Computed values

Within r2SCAN, monoclinic Pu2KF8 in C2/m is found to have a net spin moment of 0.8 μB/atom.

Within r2SCAN, BaYCuO3 in Cmcm is found to have a hole effective mass along c of 1.6 m₀, an effective mass of holes in the a direction of 8.5 m₀ and a m_h* (∥ b) of 14 m₀.

trigonal Np2N in P-3m1 was studied in r2SCAN, where its Np 6d orbital occupancy per atom equals 1.9, its occupied Np 6d band centre relative to E_F equals -3.59 eV, its Np 5f orbital occupancy per atom equals 4.4, its occupied Np 5f band centre relative to E_F equals -1.43 eV, its N 2p orbital occupancy per atom equals 3.7 and its occupied N 2p band centre relative to E_F equals -4.12 eV.

Within r2SCAN, HfTi2Pd in P4mm is found to have an absorption cross section per unit volume of a small sphere in water from 400 to 700 nm of 16 μm²/μm³ and an absorption cross section per unit volume of a small sphere in water from 700 to 1350 nm of 3.8 μm²/μm³.

Within r2SCAN, rhombohedral ZnCuPd2Sc4 in R-3m is found to have an absorption cross section per unit volume of a small sphere in water from 400 to 700 nm of 27 μm²/μm³ and an absorption cross section per unit volume of a small sphere in water from 700 to 1350 nm of 8.5 μm²/μm³.

Within r2SCAN+U+rVV10, monoclinic V5MnI12 in C2/m is found to have a Mn 3d orbital occupancy per atom of 5.2, a mean energy of the filled manganese 3d states measured from the valence band edge of -4.31 eV, a V 3d orbital occupancy per atom of 3.7, a mean energy of the filled vanadium 3d states measured from the valence band edge of -0.86 eV, an I 5p orbital occupancy per atom of 5.4 and a mean energy of the filled iodine 5p states measured from the valence band edge of -2.54 eV.

Within r2SCAN, hexagonal SnAuSc4C2 in P-6m2 is found to have a net magnetization of 0.058 T and a spin polarization at the Fermi level of 10 %.

Within r2SCAN, orthorhombic AlGaCuNb in Pmmm is found to have a mean atomic volume of 15 Å^3/atom.

Within r2SCAN, rhombohedral AlMn3Y2 in R-3m is found to have an Y 4d orbital occupancy per atom of 2.3, an occupied Y 4d band centre relative to E_F of -1.59 eV, a Mn 3d orbital occupancy per atom of 5.5, an occupied Mn 3d band centre relative to E_F of -3.28 eV, an Al 3p orbital occupancy per atom of 2.8 and an occupied Al 3p band centre relative to E_F of -2.39 eV.

La10Sn3As3 in P-62m was studied in r2SCAN, where its Curie temperature T_C equals 14 K, its mean-field transition temperature T_MF equals 19 K, its Curie–Weiss θ equals 18 K and its magnon bandwidth equals 92 meV.

tetragonal VNb7 in I4/mmm was studied in r2SCAN, where its ΔH_f equals 0.0 eV per atom.

orthorhombic IrRhLa2Ge4 in Amm2 was studied in r2SCAN, where its density of states at the Fermi level equals 0.45 per eV per atom.

hexagonal Bi2IrSr6 in P-62m was studied in r2SCAN+rVV10 (remark: metallic, and in good metals electrons carry most of the heat), where its ratio of bulk to shear moduli (K/G) equals 1.73, its longitudinal wave velocity equals 3.14 km/s, its transverse sound velocity equals 1.80 km/s, its mean sound velocity v_m equals 2.00 km/s, its T_D equals 181 K and its glass limit of κ_lat equals 0.35 W/(m·K).

orthorhombic URb3O4 in Cmmm was studied in HSE06, where its largest absolute integrated magnetization in any U atomic sphere equals 0.82 μB.

Within r2SCAN, trigonal In2Y4CN in P-3m1 is found to have a C 2p orbital occupancy per atom of 3.4, an occupied C 2p band centre relative to E_F of -1.65 eV, a N 2p orbital occupancy per atom of 4.1 and an occupied N 2p band centre relative to E_F of -3.55 eV.

Within r2SCAN+U, Li4CeCu3F12 in Im-3 is found to have a density of states at the Fermi level of 0.76 per eV per atom.

Within r2SCAN+rVV10, LiPbAuSe2 in P2/c is found to have a ⟨V_Bader⟩(Li) of 3.9 Å³, a ⟨V_Bader⟩(Pb) of 25.8 Å³, a ⟨V_Bader⟩(Au) of 29.3 Å³ and a ⟨V_Bader⟩(Se) of 31.5 Å³.

Within r2SCAN, Y2Pt5Cu5 in Pmmm is found to have a real part of the dielectric function at 633 nm of -8.9 and an imaginary relative permittivity (2nk) at 633 nm of 17.

C8H10BrNO in P-1 was studied in r2SCAN+rVV10, where its shortest H–N distance equals 1.03 angstrom, its shortest C–H distance equals 1.08 angstrom, its shortest C–O distance equals 1.23 angstrom, its d_NN(C–C) equals 1.38 angstrom and its shortest H–Br distance equals 2.25 angstrom.

cubic Be23Ti6 in Fm-3m was studied in r2SCAN, where its ⟨V_Bader⟩(Ti) equals 11.6 Å³ and its ⟨V_Bader⟩(Be) equals 5.8 Å³.

cubic BiRh2Mg in Fm-3m was studied in r2SCAN, where its ⟨μ_spin(Rh)⟩ including induced moments equals 0.43 μB.

monoclinic NbHfCa2N4 in P2/m was studied in r2SCAN, where its Hf 5d orbital occupancy per atom equals 2.1, its occupied Hf 5d band centre relative to E_F equals -4.58 eV, its Nb 4d orbital occupancy per atom equals 3.1, its occupied Nb 4d band centre relative to E_F equals -4.53 eV, its N 2p orbital occupancy per atom equals 4.4 and its occupied N 2p band centre relative to E_F equals -4.12 eV.

Within r2SCAN, tetragonal FeSmSi in P4/nmm is found to have a density of states at the Fermi level of 0.68 per eV per atom.

tetragonal SnNi6V in P4/mmm was studied in r2SCAN, where its R(450 nm) equals 64 %, its R(550 nm) equals 69 %, its R(633 nm) equals 67 % and its R(650 nm) equals 68 %.